zinc-blende GaAs (F-43m), interstitial Zn, charge +1, 1 unpaired electron by DFT (r2SCAN) => interatomic separation r(Zn-As) for the 4 As atoms closest to Zn 2.53 Å, stretching force constant between zinc and each of its 4 nearest arsenic atoms 3.1 eV/Å², interatomic separation r(Zn-Ga) for the 6 Ga atoms closest to Zn 2.92 Å, stretching force constant between zinc and each of its 6 nearest gallium atoms 1.4 eV/Å²